Simulation summary

| Formula | Space group | System | Theory | Remark | Result |
|---|---|---|---|---|---|
| aqueous Si–N cleavage of the Si(NHSiH$_3$)F$_2$-NHSiH$_3$ cluster model of SiN_x with water as the reactant and NH$_3$ as the promoter | - | 1 M etchant, 3 more waters treated explicitly, associative channel | r2SCAN-D4/SMD//B3LYP-D4 | this method missed its lab check; ωB97M-V's Si-N barriers are far below those from measured etch rates | Gibbs energy barrier at 25 °C (largest rise from the reactants or any minimum reached first) 34.5 kJ/mol; log10 of the Eyring rate per bond in s⁻¹ (25 °C, 1 mol/L of etchant) 6.7 |
| Ru(0001) (clean surface) | - | F atom (bonded to Ti, and to Ru of the surface; F-Ti 1.91 Å, F-surface Ru 2.13 Å) of intact adsorbed TiF4, at a coverage of 0.99/nm² | r2SCAN on r2SCAN+rVV10 geometries | - | Bader charge of F (ground state) -0.67 e; Bader charge of F (with the core hole, counting its charge) -0.03 e; adsorbate's gain of Bader electrons with the core hole (which overstates the charge transfer) 0.54 |
| EtOH adsorbed on bare GaP(110) | - | coverage 0.80 per nm², intact | r2SCAN+rVV10 | this method missed its lab check | adsorption energy (negative if bound) -1.21 eV |
| NbAl$_3$ | I4/mmm | D022 structure, [111] tensile loading, all other stress components relaxed to zero | RPBE | - | true tensile stress (at 1% tensile strain) 2.33 GPa; true tensile stress (at 2.5% tensile strain) 5.52 GPa; true tensile stress (at 5% tensile strain) 10.1 GPa; true tensile stress (at 7.5% tensile strain) 13.9 GPa; true tensile stress (at 10% tensile strain) 16.8 GPa; true tensile stress (at 12.5% tensile strain) 18.6 GPa |
| single Zn adatom at a close-packed step on vicinal Mo(110) | - | - | transition-state theory on r2SCAN+rVV10 | this method missed its lab check on barriers; the slab's magnetism may be an artefact | rate per path of hopping along the step's foot (25 °C) 1.4e+06 s⁻¹; rate per path of hopping along the step's foot (100 °C) 2.5e+07 s⁻¹; rate per path of hopping along the step's foot (250 °C) 6.9e+08 s⁻¹; rate per path of hopping along the step's foot (400 °C) 4.3e+09 s⁻¹ |
| baddeleyite-type HfO$_2$ | - | Li interstitial complexed with substitutional Lu on the Hf site (Li$_{\mathrm{i}}$–Lu$_{\mathrm{Hf}}$), charge 0, atom: Lu with 7 O at 2.20 to 2.31 Å and 1 Li at 2.59 Å, part of the defect | PBEsol ΔSCF on r2SCAN geometries | such values missed their lab check, which had only other elements | core-level Lu 4d binding-energy shift (relative to Lu on Hf's site at charge -1) 0.29 eV |
| interstitial O near the interface of amorphous Al2O3 on amorphous InGa3Zn2O8 | - | 0.8 Å into the amorphous InGa3Zn2O8 from interface 1, bonded to 1 O + 1 Zn at charge +1, bonded to 1 Al + 1 Ga + 1 Zn at charge -2 | r²SCAN | one site in one model; shallow levels aren't counted; includes a wider rearrangement of the stack; the defect moves or rebonds away from this site; its depth differs with its charge | stable charge with the Fermi level at the VBM of amorphous InGa3Zn2O8 1 e; stable charge with the Fermi level at the CBM of amorphous InGa3Zn2O8 -2 e |
| layered hexagonal (held flat) GaN with Mg on 8.33% of the cation sites and Zr on 8.33% of the cation sites | - | clamped to the wurtzite phase's (0001) plane at 0% biaxial strain, one quasi-random Ga40Mg4Zr4N48 cell | r²SCAN | not checked against measurements | lattice constant a 3.239 Å; lattice constant c 5.019 Å |
| hexagonal La2O3 | P-3m1 | Sb on La's site, charge -1, spin 1/2, about Cs symmetry, nucleus: O with 5 La at 2.43 to 2.82 Å, 2.8 Å from the atom with the most spin | PBEsol on HSE06 geometries | this charge is never the stable one | isotropic ¹⁷O hyperfine coupling a -15.9 MHz; axial ¹⁷O hyperfine coupling b (A∥ = a + 2b) -6.77 MHz; net spin on the atom (in its Voronoi cell) 0.064 electrons |
| the aqueous cleavage of the Y-O bond of Y(OH)F(H2O)-OY(OH)2(H2O) (a cluster model of Y2O3) by F⁻ | - | 3 further explicit waters, etchant at 1 mol/L, a path on which the metal first binds the new group | ωB97M-V/SMD//B3LYP-D4 | this method missed its lab check; the change with temperature is unreliable; rough, as its top isn't a saddle; the metal has fewer neighbors than in many solids, so may react far more easily than its film; the metal may hold too few waters; ωB97M-V's barriers on metals are below measured ones; forms with a further bridge, which can be much lower, were left out | Gibbs energy barrier at 80 °C (largest rise from the reactants or any minimum reached first) 33.8 kJ/mol; log10 of the Eyring rate per bond in s⁻¹ (80 °C, 1 mol/L of etchant) 7.9 |
| a-InZnO (In:Zn = 1:2) | - | O atom (bonded to 1 In and 3 Zn; 3.92 Å from the defect) at interstitial H (charge -1; as a hydroxyl; nearest metals Zn at 2.5 Å, Zn at 2.5 Å, In at 2.7 Å, In at 2.9 Å and Zn at 3.0 Å) | r²SCAN | such values missed their lab check; a learned potential made the glass; it may ionize in a larger cell; metals trap two of the electrons, and in HSE06 such forms are almost never as stable as charge +1; includes a lasting rearrangement of the glass; the sign means little, as η is near 1 | quadrupole coupling C_Q of ¹⁷O -2.76 MHz; field-gradient asymmetry η 0.92 |
| HfB$_2$ | P6/mmm | Fe diffusion via vacancies, substituting for Hf, as a complex with a vacant Hf site | optB86b-vdW on r2SCAN geometries | not checked against measurements; may not be converged with the cell's size | solute-vacancy binding energy (positive if they attract) -0.04 eV |
| adsorbed SiHCl$_3$ on the Si-terminated tetragonal-phase MoSi$_2$(112) slab with a preadsorbed N(CH$_3$)$_2$ coverage of 4.0 nm⁻² | - | periodic surface cell of 1.24 square nanometres | r2SCAN+rVV10//rev-vdW-DF2 | the same calculation in rev-vdW-DF2 missed its lab check on clean surfaces | adsorption energy (negative if bound) -0.34 eV; change in adsorption energy from the clean surface (positive if weaker) 0.07 eV |
| Ge(100)-(2×1), with one OH and one H on each dimer, and every OH on the same side of the row | - | etch step (*Ge)2(*GeH)Ge(OH) + HBr(g) → (*Ge)2(*GeH)GeBr + H2O(g) (HBr replacing OH), at the Ge that starts bonded to O at 1.80, Ge at 2.44, Ge at 2.45 and Ge at 2.52 Å, whose 1.80 Å bond breaks, 1.28 nm² cell | r2SCAN+rVV10 | not checked against measurements; a proton is already shared or passed in the adsorbed state | adsorption energy before reaction (negative if bound) -0.97 eV |
| amorphous In-Ga-Zn oxide (In:Ga:Zn = 3:1:1) | - | O atom (bonded to 2 Ga and 1 Zn; 2.88 Å from the defect) at an O vacancy with one H 2.2 Å away (charge -1; as H on metal; the missing O was bonded to 4 In; the metals nearest to the vacant site are In at 1.8 Å, In at 2.0 Å, In at 2.4 Å, In at 2.6 Å and In at 3.7 Å) | r²SCAN | not checked against measurements; a learned potential made the glass; it may ionize in a larger cell; metals trap two of the electrons, and in HSE06 such forms are almost never as stable as charge +1; without the cell's charged background, about 0.2 eV higher per unit of positive charge; with the core hole its sign may differ | initial-state O 1s binding-energy shift (relative to its element's mean in the defect-free film) 0.04 eV; initial-state O 1s binding-energy shift (relative to the same atom without the defect) -0.07 eV |
| clean β-Si$_3$N$_4$(0001) | - | reaction SiCl3* → SiCl2* + Cl* (further dissociation; following Si2Cl6 → SiCl3* + SiCl3*; the grafted Si is bonded to one N of the surface; SiCl3 = trichlorosilyl), 1.50 nm² simulation cell | rev-vdW-DF2//r2SCAN+rVV10 | not checked against measurements; other bonds change too; the starting surface has a lower form | reverse barrier 3.21 eV |
| exchange reaction HfF$_4$(g) + Al(N(CH$_3$)$_2$)3(g) → Hf(N(CH$_3$)$_2$)F$_3$(g) + Al(N(CH$_3$)$_2$)2F(g) | - | - | ωB97X-D3(BJ) | - | Hf-F distance (reacting bond in the first reactant) 1.90 Å; Hf-F Mayer bond order (reacting bond in the first reactant) 0.98; Hirshfeld charge on the Hf in the first reactant 1.07 e; Al-N distance (reacting bond in the second reactant) 1.78 Å; Al-N Mayer bond order (reacting bond in the second reactant) 1.11; Hirshfeld charge on the Al in the second reactant 0.58 e |
| water-induced Ge–Si bond scission in aqueous Ge(SiH$_3$)(OH)$_2$-SiH$_3$ (a molecular model of SiGe) | - | 1 extra explicit H2O, pure water, direct path, no adduct | DLPNO-CCSD(T)/CBS//B3LYP-D4 plus ωB97M-V/SMD solvation | this method missed its lab check; ωB97M-V's barriers for Ge and SiGe are far above those from measured etch rates | Gibbs energy barrier at 25 °C (largest rise from the reactants or any minimum reached first) 181.6 kJ/mol; log10 of the Eyring rate per bond in s⁻¹ (25 °C, in pure water) -19.0 |
| 4H-SiC | - | Si antisite on the C site complexed with substitutional O on the C site (SiC–OC), 4H polytype, charge +1, spin 1/2, on the hexagonal site of C and the quasi-cubic site of C, about Cs symmetry, nucleus: Si with 3 C at 1.87 Å, with the most spin | PBEsol on HSE06 geometries | this charge is never the stable one; the isotropic part lacks core polarization | isotropic ²⁹Si hyperfine coupling a -297 MHz; axial ²⁹Si hyperfine coupling b (A∥ = a + 2b) -55.1 MHz |
| one H2 molecule on free-standing pristine monolayer 1H-WS2 | - | - | rev-vdW-DF2 on r2SCAN+rVV10 geometries | r2SCAN+rVV10 missed its lab check on the few such cases measured; bonds of the sheet break open; one such state, which may not be the lowest | energy relative to the free gas (dissociated and chemisorbed) 2.84 eV |
| free-standing ($\bar{1}$11) slab of monoclinic (P21/c) HfO$_2$ with 6 cation layers | - | with 2 H2O taken up on each face, doped with 1 La for Hf and 1 interstitial H per 44 Å² cell, dopants in the outermost cation layer | r2SCAN on r2SCAN+rVV10 geometries | not checked against measurements | solution energy (taking up hexagonal La2O3 and H2O and giving off monoclinic HfO2) -0.658 eV per La |
| a-InGaZnO (In:Ga:Zn = 2:3:1) | - | O atom (neighbours Ga at 1.84 Å (which has 4 O), In at 2.10 Å (5 O), In at 2.18 Å (6 O)), defect-free quenched configuration #8, spectral broadening 1 eV, measured ZnO peak used as the energy calibration standard | LAK with a full core hole on r2SCAN geometries | not checked against measurements; a learned potential made the glass | peak cross-section of the O K-edge absorption (1st of 4 peaks) 1.21 Mb; peak cross-section of the O K-edge absorption (2nd of 4 peaks) 0.60 Mb; peak cross-section of the O K-edge absorption (3rd of 4 peaks) 0.70 Mb; peak cross-section of the O K-edge absorption (4th of 4 peaks) 0.44 Mb |
| substitutional yttrium at the Hf site in the 180° polarization domain wall lying on (010) in Pca2_1 HfO$_2$ | - | with the tetragonal pattern reversed and the polar layers in register, which is locally Pbca, at -2% biaxial strain across the polar axis, charge -1, defect at (0, 0, 0) of the non-polar parent's cell, one defect per 52 Å² of wall, wall moving with oxygen crossing the cation plane | PBEsol on r2SCAN+rVV10 geometries | not checked against measurements; uncorrected for its images' field, which can attract the wall | barrier for the wall to step through the defect (easier direction) 0.801 eV; barrier for the wall to step through the defect (harder direction) 0.862 eV; highest overall climb for the wall to pass the defect (easier direction) 0.829 eV; highest overall climb for the wall to pass the defect (harder direction) 0.862 eV |
| AlN | - | substitutional Ti on the Al site complexed with substitutional Li on the Al site (TiAl–LiAl), charge 0, spin 1/2, about Cs symmetry, nucleus: N with 3 Al at 1.82 to 1.84 Å and 1 Li at 1.94 Å, 3.33 Å from the atom with the most spin, mean of 2 alike | r2SCAN on HSE06 geometries | - | net spin on the atom (in its Voronoi cell) 0.055 electrons |
| a-InGaO (In:Ga = 1:5) | - | Ga atom (bonded to 5 O; 2.65 Å from the defect) at interstitial H (charge -1; as a hydroxyl; nearest metals Ga at 2.2 Å, Ga at 2.3 Å, Ga at 2.3 Å, Ga at 2.6 Å and Ga at 2.7 Å) | LAK on r2SCAN geometries | such values missed their lab check; a learned potential made the glass; metals trap two of the electrons, and in HSE06 such forms are almost never as stable as charge +1; includes a lasting rearrangement of the glass | quadrupole coupling C_Q of ⁷¹Ga -14.5 MHz |
| N3≡Ga• dangling bond near the SiO$_2$/GaN(1$\bar{1}$00) interface | - | 0.7 Å into the GaN from interface 1, total charge +1, reaction: Ga-H + H on an anion → bare Ga + H2 | r2SCAN + harmonic transition-state theory | one path at one site in one model; the H2 is bound to the site; only H's modes are counted, with one too many at the saddle; no tunnelling; not checked against measurements | kinetic isotope effect on the forward rate, hydrogen over deuterium (at 125 °C) 1.5; kinetic isotope effect on the forward rate, hydrogen over deuterium (at 400 °C) 1.2 |
| MoP | P$\bar{6}$m2 | Si interstitial (Si$_{\mathrm{i}}$) | optB86b-vdW on r2SCAN geometries | not checked against measurements | solution energy (against bulk Si) 4.75 eV |
| wet-etch step in which HF in water breaks the Zn-S bond of the ZnS cluster model Zn(OH)(H$_2$O)$_2$-SH | - | 3 additional explicit water molecules, 1 M etchant, pathway in which the metal first binds the incoming group | LC-ωPBE-D3(BJ)/SMD//B3LYP-D4 | this method missed its lab check; the change with temperature is unreliable; the metal has fewer neighbors than in many solids, so may react far more easily than its film; the metal may hold too few waters; ωB97M-V's barriers on metals are below measured ones | log10 of the Eyring rate per bond in s⁻¹ (80 °C, 1 mol/L of etchant) 1.7 |
| a-InGaO (In:Ga = 1:2) | - | H atom (neighbours Ga at 1.55 Å (which has 3 O); nearest O at 2.43 and 2.52 Å) at an O vacancy holding one H (charge -1; as H on metal; the missing O was bonded to 2 In and 1 Ga; nearest metals In at 1.9 Å, In at 1.9 Å, Ga at 1.9 Å, In at 3.3 Å and Ga at 3.5 Å) | LAK on r2SCAN geometries | such values missed their lab check, which had only other elements; a learned potential made the glass; metals trap two of the electrons, and in HSE06 such forms are almost never as stable as charge +1 | quadrupole coupling C_Q of ²H 0.080 MHz; field-gradient asymmetry η 0.04 |
| α-cristobalite SiO2(101) with 4.9 single silanols per nm² | - | band of the Si-O stretch of OH bonded to Si (mixed with the bend of OH bonded to Si; motion of the slab's own bonds; the higher in wavenumber of 2 such; 4 modes per cell), 1.6 nm² cell | rev-vdW-DF2 | not checked against measurements | infrared intensity (per cell, field normal to the surface) 40 km/mol |
| HfSiO$_4$ | I4$_1$/amd | substitutional Ti on the Hf site complexed with substitutional Al on the Si site (TiHf–AlSi), charge 0, spin 1/2, about Cs symmetry, nucleus: Si with 4 O at 1.63 Å, 3.19 Å from the atom with the most spin | HSE06 | the isotropic part lacks core polarization | principal ²⁹Si hyperfine value (smallest in size) 1.38 MHz; principal ²⁹Si hyperfine value (middle in size) 2.29 MHz; principal ²⁹Si hyperfine value (largest in size) 2.59 MHz |
| amorphous InGaZnO4 | - | O atom (neighbours Ga at 1.85 Å (which has 4 O), Zn at 2.07 Å (5 O), Zn at 2.12 Å (5 O), In at 2.18 Å (6 O)), defect-free, quenched sample 6, 1 eV broadening, energy scale calibrated to ZnO's measured peak | r2SCAN with half a core hole | not checked against measurements; a learned potential made the glass | peak cross-section of the O K-edge absorption (1st of 3 peaks) 1.16 Mb; peak cross-section of the O K-edge absorption (2nd of 3 peaks) 1.09 Mb; peak cross-section of the O K-edge absorption (3rd of 3 peaks) 0.58 Mb |